Simulation summary

| crystal | space group | system | functional | remark | result |
|---|---|---|---|---|---|
| CaGe4O9 | C2 | N on the O site, site 2a at 0 0.23 0 | r²SCAN with HSE06 band edges | - | emission FWHM at 300 K for electron capture in charge state 0 0.74 eV |
| Ca4NiO6 | R-3c | Ca interstitial | r²SCAN with HSE06 band edges | further charges may be stable | ZPL for capture of a valence-band hole (initial charge state +1) 1.87 eV; lattice reorganization energy λ (h⁺ capture, initial q = +1) 0.72 eV; mean phonon energy Eph for capture of a hole by the +1 charge state 55 meV; Huang–Rhys factor S (lower bound, hole capture, q = +1) 13.2; classical activation energy for non-radiative capture of a hole by the defect with charge +1 0.46 eV; PL band maximum ħω_max for radiative capture of a VBM hole in charge state +1 1.15 eV |
| LuV0.75As0.25O4 | I41/amd | random alloy | HSE | - | calculated electronic band gap 4.7 eV |
| Pd(IO3)2 | Pbca | interstitial O | r²SCAN+rVV10 with HSE06 band edges | - | (+/2+) thermodynamic transition level above the valence band edge 0.41 eV; (+/2+) thermodynamic transition level below the conduction band edge 2.44 eV; (0/+) thermodynamic transition level above the valence band edge 0.81 eV; (0/+) thermodynamic transition level below the conduction band edge 2.04 eV; (−/0) thermodynamic transition level above the valence band edge 1.62 eV; (−/0) thermodynamic transition level below the conduction band edge 1.24 eV |